According to PBEsol+D3(BJ), rhombohedral AlInAsSb (R3m) has a calculated bandgap of 0.0 eV.
At the vdW-DF level, trigonal Zn₅MgO₆ (P3m1) (+1.6% biaxial strain parallel to (101̄0)) shows a calculated bandgap of 1.3 eV.